{"compound": "the reaction RuO(chd)* → RuO* + chd* on Ru(10-11)", "system": "chd: 1,3-cyclohexadiene", "method": "harmonic transition-state theory on r2SCAN+rVV10//rev-vdW-DF2", "remark": "the same calculation in rev-vdW-DF2 missed its lab check on barriers; the path may rise further; only an estimate, as no saddle converged", "log10 of the forward rate constant in s⁻¹ (200 °C)": 0.2, "log10 of the forward rate constant in s⁻¹ (300 °C)": 2.5, "log10 of the forward rate constant in s⁻¹ (400 °C)": 4.0, "log10 of the backward rate constant in s⁻¹ (300 °C, per site at unit coverages)": 0.8}
{"compound": "(110) surface of molybdenum carrying 3.6 Cl per nm² on the terrace", "system": "etch step *MoCl + *Cl → MoCl2(g) (the Mo is an adatom, and takes Cl from the terrace), 1.12 nm² slab cell", "method": "r2SCAN+rVV10", "remark": "not checked against measurements; the open-shell product is less sure", "reaction energy (to the separated products) [eV]": 5.64, "desorption energy of the gaseous product [eV]": 5.47, "desorption energy of the gaseous product (from its lowest adsorbed form found) [eV]": 5.80}
{"compound": "diamond cubic silicon", "system": "Al–Al defect pair (Al_Si–Al_Si), charge -1, spin 1/2, about D3d symmetry, nucleus: Si with 4 Si at 2.35 to 2.36 Å, 5.86 Å from the atom with the most spin, mean of 6 alike", "method": "DD-PBE0 on HSE06 geometries", "remark": "the isotropic part lacks core polarization", "isotropic ²⁹Si hyperfine coupling a [MHz]": -6.82, "axial ²⁹Si hyperfine coupling b (A∥ = a + 2b) [MHz]": -1.50}
{"compound": "amorphous oxide with a metal composition of In:Ga:Zn = 2:1:2", "system": "O atom (bonded to 1 In, 1 Ga and 2 Zn; 2.76 Å from the defect) at an O vacancy (charge +2; the missing O was bonded to 2 In and 2 Zn; nearest metals Zn at 1.8 Å, In at 2.3 Å, Zn at 2.9 Å, In at 2.9 Å and Zn at 3.2 Å)", "method": "r2SCAN", "remark": "not checked against measurements; a learned potential made the glass; without the cell's charged background, about 0.2 eV higher per unit of positive charge; with the core hole its sign may differ", "initial-state O 1s binding-energy shift (relative to its element's mean in the defect-free film) [eV]": 0.44, "initial-state O 1s binding-energy shift (relative to the same atom without the defect) [eV]": 0.08}
{"compound": "TS geometry for migration of atomic nitrogen into Rh(100)", "system": "N areal density 1.7 nm⁻², path endpoints: lowest-energy subsurface sites ≤ 2.15 Å and 2.15–4.3 Å deep", "method": "rev-vdW-DF2", "largest displacement of a host atom [Å]": 0.31, "strain energy of the host lattice [eV]": 1.35}
{"compound": "low-density non-crystalline InGaZnO4 (mass density 4.75 g/cm³)", "system": "Ga atom (neighbours O at 1.81, 1.83, 1.86 and 1.94 Å; nearest metal Zn at 2.90 Å; 2.38 Å from the defect) at interstitial H (charge +1; as a hydroxyl; nearest metals Ga at 2.4 Å, Ga at 2.6 Å, Zn at 2.7 Å, Zn at 2.9 Å and In at 3.2 Å)", "method": "HSE06 on r2SCAN geometries", "remark": "such values missed their lab check; a learned potential made the glass", "quadrupole coupling C_Q of ⁷¹Ga [MHz]": 21.5, "field-gradient asymmetry η": 0.22}
{"compound": "amorphous In-Ga-Zn oxide (In:Ga:Zn = 3:1:2)", "system": "Zn atom (neighbours O at 1.95, 1.96 and 1.96 Å; nearest metal Ga at 2.89 Å; 1.72 Å from the defect) at an O vacancy holding one H (charge 0; as H on metal; the missing O was bonded to 3 In and 1 Ga; nearest metals Zn at 1.7 Å, Ga at 1.8 Å, In at 2.5 Å, Zn at 2.9 Å and Zn at 3.5 Å)", "method": "LAK on r2SCAN geometries", "remark": "a learned potential made the glass; this form is never the stable one in HSE06", "net s spin on the atom (in its PAW sphere) [electrons]": 0.035, "net p spin on the atom (in its PAW sphere) [electrons]": 0.042, "net d spin on the atom (in its PAW sphere) [electrons]": 0.009}
{"compound": "gas-phase oxygen atom transfer reaction MoI4 + N2O → MoOI4 + N2", "method": "ωB97X-D3(BJ)", "remark": "spin-contaminated", "activation entropy at 298 K and 1 bar (from separated reactants, singlet path) [J/(mol K)]": -136.3, "zero-point contribution to the activation enthalpy (from separated reactants, singlet path) [kJ/mol]": -7.0}
{"compound": "amorphous phase of HfO2", "system": "reaction Hf-O + H2O → Hf-OH + H-O of one molecule with one Hf-O bond, one typical reaction site, bond length 2.21 Å, first shell of the attacked Hf: 6 O, of the leaving O: 4 Hf at 92°, 97° and 121° to the bond", "method": "transition-state theory on r2SCAN+rVV10", "remark": "not checked against measurements; a learned potential made the glass; other bonds change too; the search is unsure in glasses with a metal; rough, as the saddle's unstable mode wasn't resolved; no tunnelling or back reaction", "log10 of the rate constant in s⁻¹ (once the molecule is beside the bond, 400 °C)": 10.0, "log10 of the rate per bond in s⁻¹ (in equilibrium with the gas at 1 bar, 400 °C)": -5.9, "log10 of the rate constant in s⁻¹ (once the molecule is beside the bond, 900 °C)": 11.4, "log10 of the rate per bond in s⁻¹ (in equilibrium with the gas at 1 bar, 900 °C)": -1.6}
{"compound": "amorphous In-Ga-Zn oxide (In:Ga:Zn = 5:1:6)", "system": "In atom (neighbours O at 2.10, 2.13, 2.15, 2.17 and 2.20 Å; nearest metal In at 3.09 Å; 4.79 Å from the defect) at an O vacancy (charge +1; the missing O was bonded to 1 In and 3 Zn; nearest metals In at 1.6 Å, Zn at 2.0 Å, Zn at 2.2 Å, Zn at 2.6 Å and Zn at 3.0 Å)", "method": "HSE06 on r2SCAN geometries", "remark": "a learned potential made the glass; this form is never the stable one in HSE06", "net s spin on the atom (in its PAW sphere) [electrons]": 0.002, "net p spin on the atom (in its PAW sphere) [electrons]": 0.001, "net d spin on the atom (in its PAW sphere) [electrons]": 0.001}
{"compound": "the reaction Mo((CH3)3CN)2(N(CH3)2)* → Mo((CH3)3CN)(N(CH3)2)* + (CH3)3CN* on Si-terminated hexagonal MoSi2(10-11)", "method": "harmonic transition-state theory on r2SCAN+rVV10//rev-vdW-DF2", "remark": "the same calculation in rev-vdW-DF2 missed its lab check on barriers", "log10 of the forward rate constant in s⁻¹ (200 °C)": 7.4, "log10 of the forward rate constant in s⁻¹ (300 °C)": 8.3, "log10 of the forward rate constant in s⁻¹ (400 °C)": 9.0, "log10 of the backward rate constant in s⁻¹ (300 °C, per site at unit coverages)": 3.9}
{"compound": "iron", "space_group": "Im-3m", "system": "under (110)[1-11] shear, all other stress components relaxed", "method": "PBEsol", "volume change (at 1.4% shear strain) [%]": 0.0, "volume change (at 3.5% shear strain) [%]": 0.0, "volume change (at 7% shear strain) [%]": 0.2, "volume change (at 10.5% shear strain) [%]": 0.6, "volume change (at 14% shear strain) [%]": 1.1, "volume change (at 17.5% shear strain) [%]": 1.5}
{"compound": "the gas-phase ion-pair formation e⁻ + FeMe → Fe⁺ + CH3⁻ + e⁻", "method": "PBE0-D3(BJ)//ωB97X-D3(BJ)", "remark": "not checked against measurements; a ground state's spin is unsure", "thermochemical threshold energy at 0 K [eV]": 9.66}
{"compound": "Si40C44H60 model of a-SiC:H at 42 at% H", "system": "one He atom, at the limiting aperture of a single model cell, centered 1.83 Å from the closest atom of the undeformed glass, with a nearest contact of 1.92 Å from diffusant He to network H", "method": "rev-vdW-DF2 on r2SCAN+rVV10 geometries", "remark": "not checked against measurements; the glass is a bond-switching model", "barrier to permeation (highest point of the easiest path through the glass, relative to the free gas) [eV]": 0.35, "barrier to diffusion (highest point of the easiest path through the glass, relative to the lowest site) [eV]": 0.36}
{"compound": "dried amorphous SiO2, with strained, exposed Si and 1.4 free OH per nm²", "system": "surface Si atom (bonded to H and 3 O; 1.4 Å below the adsorbate-free surface's top heavy atom) beside reacted SiHMe3 (split into C3H9Si (on O) and H (on Si)), coverage 0.69 per nm²", "method": "r2SCAN ΔSCF on r2SCAN+rVV10 geometries", "remark": "its lab check passed, but had no case like this; one small patch, and a learned potential made the glass; the surface is metastable, as it has a lower form; other products may be lower", "core-level Si 2p3/2 binding energy (from the vacuum level of the adsorbate-free surface, calibrated to one measured line) [eV]": 108.54, "core-level Si 2p3/2 binding-energy shift (relative to the substrate's own line) [eV]": -0.27, "initial-state part of the Si 2p3/2 shift (relative to the substrate's own line) [eV]": -0.33, "final-state (screening) part of the Si 2p3/2 shift (relative to the substrate's own line) [eV]": 0.06}
{"compound": "gaseous SiMe2(OEt)2⁺", "system": "doublet, cation of: diethoxydimethylsilane", "method": "ωB97X-D3(BJ)", "Hirshfeld charge on the Si atom [e]": 0.58, "least positive Hirshfeld charge on one methyl ligand [e]": 0.08, "most positive Hirshfeld charge on one methyl ligand [e]": 0.28, "Hirshfeld charge on each ethoxo ligand [e]": 0.02, "Hirshfeld spin population on the Si atom": 0.11, "lowest Hirshfeld spin population on one methyl ligand": 0.09}
{"compound": "bare copper(111)", "system": "reaction Ru(tmm)(CO)3 → Ru(CO)3* + tmm* (Ru(tmm)(CO)3 = tricarbonyl(trimethylenemethane)ruthenium) at a full inhibitor layer of 1-octanethiol (bound by OctSH → C8H17S* + ½ H2; 6.1 per nm²), 1.48 nm² supercell, gas pressure 10 Pa", "method": "transition-state theory on optB88-vdW//r2SCAN+rVV10", "remark": "not checked against measurements; from a constrained structure, not a true saddle; the final products' energy is unknown; the inhibitors move aside, over an unknown barrier; with estimated vibrations", "log10 of the net rate per site in s⁻¹, ignoring competing reactions (150 °C)": -103.3, "log10 of the net rate per site in s⁻¹, ignoring competing reactions (250 °C)": -83.6, "log10 of the net rate per site in s⁻¹, ignoring competing reactions (350 °C)": -70.2}
{"compound": "4H-silicon carbide", "space_group": "P63mc", "system": "P–N defect pair (P_C–N_i), 4H polytype, charge 0, on the C site with 4 Si at 1.88 to 1.90 Å, atom: N with 1 C at 1.44 Å and 3 Si at 1.65 to 2.06 Å, part of the defect", "method": "PBEsol ΔSCF on r2SCAN geometries", "remark": "such values missed their lab check", "core-level N 1s binding-energy shift (relative to N on C's site at charge +1) [eV]": -2.44}
{"compound": "amorphous oxide with a metal composition of In:Ga:Zn = 2:1:1", "system": "In atom (bonded to 5 O; to 6 O without the defect; 2.95 Å from the defect) at interstitial H (charge +1; as a hydroxyl; nearest metals Ga at 2.5 Å, In at 2.7 Å, In at 3.0 Å, In at 3.3 Å and Zn at 3.5 Å)", "method": "HSE06 on r2SCAN geometries", "remark": "such values missed their lab check, which had only other elements; a learned potential made the glass", "quadrupole coupling C_Q of ¹¹⁵In [MHz]": 315}
{"compound": "an O dangling bond (backed by one Si) near the interface of SiO2 on Si(001)", "system": "3.8 Å into the amorphous SiO2 from interface 1, total charge 0, reaction: O-H + H′2 → O-H′ + HH′", "method": "HSE06", "remark": "one path at one site in one model; this method missed its lab check", "energy of the transition state relative to the neutral passivated site alone and H2 in the gas [eV]": 2.93, "energy of the final state relative to the neutral passivated site alone and H2 in the gas [eV]": 0.04}
{"compound": "slab model of the orthorhombic Pca21 ZrO2 (111) surface (free-standing, 5 cation layers)", "system": "polar axis [001], H2O-covered surfaces (4 H2O/46 Å² each)", "method": "r2SCAN+rVV10", "remark": "not checked against measurements; some molecules are loosely bound and turn easily; sensitive to the arrangement of H; the k-mesh can miss a band edge", "electron affinity (from the bulk band edge, polarization's positive face) [eV]": 0.80, "electron affinity (from the bulk band edge, polarization's negative face) [eV]": 3.88}
{"compound": "beta-silicon nitride", "system": "As substituting for N, at the N site with 3 Si neighbors (average distance 1.74 Å), spin moment 0 μB in the 0 charge state and 1 μB in the -1 charge state", "method": "HISS", "remark": "one charge is never the lowest (negative U); from an extrapolated curve; such values missed their lab check", "relaxation energy (charge -1, from the geometry of charge 0) [eV]": 1.79, "Huang Rhys factor (charge -1, from the geometry of charge 0)": 35}
{"compound": "amorphous Al2O3 with 7.2 OH per 100 Å² of surface", "system": "reaction Mo(CO)6 → Mo(CO)5* + CO at a full inhibitor layer of (dimethylamino)dimethyl(octyl)silane (bound by SiMe2(nOct)(NMe2) + H* → SiC10H23* + C2H7N; 2.7 per nm²), less one molecule per cell,, 1.11 nm² supercell, gas pressure 10 Pa", "method": "transition-state theory on HSE06-D3(BJ)//r2SCAN+rVV10", "remark": "not checked against measurements; an unconfirmed saddle; one patch of a glass that a learned potential made; the separated products may be too high; the slab has a lower form; with estimated vibrations", "log10 of the net rate per site in s⁻¹, ignoring competing reactions (150 °C)": -16.1, "log10 of the net rate per site in s⁻¹, ignoring competing reactions (250 °C)": -13.1, "log10 of the net rate per site in s⁻¹, ignoring competing reactions (350 °C)": -11.0}
{"compound": "alpha-germanium telluride", "system": "Re substituting for Ge", "method": "r2SCAN+rVV10 with HSE06 band edges", "remark": "a charge may not be stable; this method missed its lab check on levels", "zero phonon line (electron capture at charge +1) [eV]": 0.40, "relaxation energy (electron capture at charge +1) [eV]": 0.08, "emission width at 300 K (electron capture at charge +1) [eV]": 0.15}
{"compound": "C2 adsorbed on the Al-terminated (110) surface of γ-TiAl", "method": "r2SCAN+rVV10//rev-vdW-DF2", "remark": "the same calculation in rev-vdW-DF2 missed its lab check; the slab's lower magnetic state isn't used", "formation energy (against CH4(g) and H2(g)) [eV]": 3.24}
{"compound": "LuNi4Sn", "space_group": "F-43m", "system": "cell and coordinates from the r²SCAN meta-GGA", "method": "r2SCAN + Boltzmann transport with a constant mean free path", "remark": "not checked against measurements", "transverse orbital magnetoresistance Δρ/ρ (averaged over three axes, with field times mean free path at 100 T nm) [%]": 2.3, "transverse orbital magnetoresistance Δρ/ρ (averaged over three axes, with field times mean free path at 1000 T nm) [%]": 44, "longitudinal orbital magnetoresistance Δρ/ρ (averaged over three axes, with field times mean free path at 100 T nm) [%]": 1.2, "longitudinal orbital magnetoresistance Δρ/ρ (averaged over three axes, with field times mean free path at 1000 T nm) [%]": 19}
{"compound": "filled skutterudite Co4SnSb12", "system": "cell and coordinates from the r²SCAN meta-GGA", "method": "r2SCAN with spin–orbit coupling + Boltzmann transport with a constant mean free path", "remark": "not checked against measurements", "transverse orbital magnetoresistance Δρ/ρ (averaged over three axes, with field times mean free path at 100 T nm) [%]": 2.4, "transverse orbital magnetoresistance Δρ/ρ (averaged over three axes, with field times mean free path at 1000 T nm) [%]": 66, "longitudinal orbital magnetoresistance Δρ/ρ (averaged over three axes, with field times mean free path at 100 T nm) [%]": 0.68, "longitudinal orbital magnetoresistance Δρ/ρ (averaged over three axes, with field times mean free path at 1000 T nm) [%]": 10}
{"compound": "the reaction CH3CH(CH3)CH3* → CH3C(CH3)CH3* + H* on N-terminated ε-TaN(10-11)", "method": "optB88-vdW//rev-vdW-DF2", "remark": "the same calculation in rev-vdW-DF2 missed its lab check", "activation barrier from the adsorbed reactant [eV]": 0.57, "energy of the transition state relative to the gas-phase reactant [eV]": -0.20}
{"compound": "Zn_i in amorphous Al2SiO5", "system": "charge q = +2, E_F − E_VBM = E_g/2, mean of the per-cell minimum-energy sites", "method": "DD-PBE0 on r2SCAN geometries", "remark": "not checked against measurements; a learned potential made the glass", "solution energy (against a free Zn atom) [eV]": -1.67}
{"compound": "tantalum", "space_group": "Im-3m", "system": "step edge parallel to [001] between (110) terraces, unreconstructed, monatomic step, from vicinal (210), terrace width 7.0 Å", "method": "LDA on rescaled PBEsol geometries", "remark": "such dipoles came out smaller than the few measured ones", "step dipole moment per period (positive if it lowers the work function) [D]": 0.404}
{"compound": "gaseous RhCp(CO)(NMe3)⁻", "system": "doublet, anion of: carbonyl(cyclopentadienyl)(trimethylamine)rhodium", "method": "ωB97X-D3(BJ)", "zero-point energy [eV]": 5.759}
{"compound": "pristine (100) surface of TiN", "system": "reaction SiMe(NMe2)3 → SiMe(NMe2)2* + NMe2* (SiMe(NMe2)3 = tris(dimethylamino)(methyl)silane), in-plane cell area 1.16 nm²", "method": "optB88-vdW//r2SCAN+rVV10", "remark": "not checked against measurements", "reaction energy (from the separated reactants to the adsorbed products) [eV]": -1.16}